Within HSE06 hybrid DFT, Cu on La's site in hexagonal La2O3 (space group P-3m1) (charge -1, spin 1/2, about Cs symmetry, nucleus: La with 7 O at 2.33 to 2.95 Å, 4.01 Å from the atom with the most spin) (remark: hardly checked against measurements for such a metal; the isotropic part lacks core polarization) is found to have a principal ¹³⁹La hyperfine value (smallest in size) of 3.58 MHz, a principal ¹³⁹La hyperfine value (middle in size) of 3.77 MHz and a principal ¹³⁹La hyperfine value (largest in size) of 9.02 MHz.